Simulation summary

[r2SCAN+rVV10] Fe₄N (100)/Y₂MoO₆ (100) junction: closest atomic contact across the interface = 1.83 angstrom, interface dipole potential = 0.02 eV
[r2SCAN+rVV10] Al (100)/Sr₃P₄ (110) junction (remark: this method failed a lab check: work of separation): work of separation per unit area = 0.96 J m-2
[r²SCAN] ZrB₁₂ contact on Si (100): interfacial energy per unit area (γ_int) = 1.26 J m-2
[a dielectric-dependent hybrid + SOC] LaAlO₃/YGaO₃ heterostructure, (001) orientation, at the in-plane lattice constant of LaAlO₃: VBM of LaAlO₃ relative to YGaO₃ = 0.203 eV, computed energy gap of LaAlO₃ = 5.680 eV, computed energy gap of YGaO₃ = 6.521 eV
[r2SCAN+rVV10] F-43m CdS(110) on P-4m2 AlInAs2(112) [zincblende (110)], fit 2: work of separation per unit interface area = 1.43 J m-2, minimum atom–atom separation across the interface = 2.31 angstrom, interface dipole energy = 0.07 eV
[r2SCAN+rVV10] LaAsTe (100)/K₃Sb (0001) junction: work of separation per unit area = 1.16 J m-2, closest atomic contact across the interface = 3.13 angstrom, interface dipole potential = -0.08 eV
[HSE06 + SOC] AlP₀.₅₆₂₅As₀.₄₃₇₅/GaAs heterostructure, (001) orientation, at the in-plane lattice constant of GaAs: CBM of GaAs relative to AlP0.5625As0.4375 = 0.166 eV, VBM of AlP0.5625As0.4375 relative to GaAs = -0.764 eV, computed energy gap of AlP0.5625As0.4375 = 1.902 eV, computed energy gap of GaAs = 1.304 eV
[r2SCAN+rVV10 with HSE06 band edges] HfSe₃ (001) on an AlN (112̄0) substrate: VBM of HfSe₃ relative to AlN = 0.54 eV, CBM of HfSe₃ relative to AlN = -4.28 eV
[r2SCAN+rVV10] cubic ZrO₂ (110) (distorted by relaxation)/Ti (0001) junction (remark: this method missed its lab check): film ε∞,zz (z along the surface normal) = 5.02
[r2SCAN+rVV10 with HSE06 band edges] CuBS₂ (103) on a SrCaSn (001) substrate: VBM of CuBS₂ relative to SrCaSn = -1.77 eV, CBM of CuBS₂ relative to SrCaSn = 0.35 eV
[r2SCAN with HSE06 band edges] Cu contact on Ga₂AsSb (001) (remark: this method failed a lab check: a barrier's change between two contacts on one III–V crystal; this method failed a lab check: a barrier's change between two nitrides or other such compounds on Si or Ge): Schottky barrier height for electrons = 0.16 eV, Schottky barrier height for holes = 0.25 eV
[r2SCAN+rVV10 with HSE06 band edges] Pnma Co2Si(001) on I4/mmm Cs2HgO2(110) (remark: this method failed a lab check: a barrier's change between two metals on one substrate): Schottky barrier height for electrons = 0.59 eV, Schottky barrier height for holes = 2.81 eV
[r2SCAN+rVV10] K (110)/Dy₂O₃ (110) junction (remark: this method failed a lab check: work of separation): work of separation per unit area = 0.61 J m-2
[r2SCAN with HSE06 band edges] Au on GaP(110) (remark: this method failed a lab check: a barrier's change between two contacts on one III–V crystal; this method failed a lab check: a barrier's change between two nitrides or other such compounds on Si or Ge): Schottky barrier height for electrons = 1.46 eV, Schottky barrier height for holes = 0.78 eV [measured: Au on GaP: Schottky barrier for electrons = 1.28 eV (300 K, n-type, chemically etched surface, photoresponse), Schottky barrier for holes = 0.96 eV]
[a dielectric-dependent hybrid + SOC] LaYO₃/LaLuO₃ heterostructure, (001) orientation, at the in-plane lattice constant of LaLuO₃ (remark: this method failed a lab check: barrier for electrons): CBM of LaLuO₃ relative to LaYO₃ = 0.068 eV
[r2SCAN+rVV10] monolayer PdS2 on ZrTe2: unrelaxed work of separation W_sep = 0.264 J m-2, sheet-to-surface distance = 3.265 angstrom, work function Φ of the contact = 5.028 eV, change in E_vac after adding the 2D layer = -0.023 eV
[r2SCAN+rVV10] CaHCl (001)/ErNiSb (100) junction: work of separation per unit area = 0.53 J m-2, closest atomic contact across the interface = 2.29 angstrom, interface dipole potential = -0.68 eV
[r2SCAN+rVV10] Bi₄Se₃ (0001)/BaSe₃ (101) junction: closest atomic contact across the interface = 3.28 angstrom, interface dipole potential = 0.18 eV
[r2SCAN+rVV10] R-3m CuGaO2(01-12) on P63/mmc BN(0001): work of separation per unit area = 0.41 J m-2, closest atomic contact across the interface = 2.78 angstrom, interface dipole potential = 0.33 eV
[r2SCAN+rVV10 with HSE06 band edges] Ni₂Si (101) on a GeS (100) substrate (remark: this method failed a lab check: a barrier's change between two metals on one substrate): Schottky barrier height for electrons = 0.77 eV, Schottky barrier height for holes = 0.92 eV
[r²SCAN] boron in gold at 500 K: GB segregation free energy = -0.182 eV, most negative segregation energy = -0.482 eV, volume change per dissolved impurity atom = 11.519 Å3
[r2SCAN+rVV10 with HSE06 band edges] SiO₂ (100) [P4₁2₁2] on a KDyS₂ (101̄4) substrate (remark: 4f levels left out): VBM of SiO₂ relative to KDyS₂ = -2.72 eV, CBM of SiO₂ relative to KDyS₂ = 1.67 eV
[r2SCAN with HSE06 band edges] HfSi2 on Si(111), with segregated Zr (remark: this method failed its lab check): Schottky barrier height for electrons = 0.47 eV, Schottky barrier height for holes = 0.65 eV
[r2SCAN+rVV10 with HSE06 band edges] Immm Sr2PdO3(101) on P-421m BaTe3(100): VBM of Sr₂PdO₃ relative to BaTe₃ = 0.25 eV, CBM of Sr₂PdO₃ relative to BaTe₃ = 0.90 eV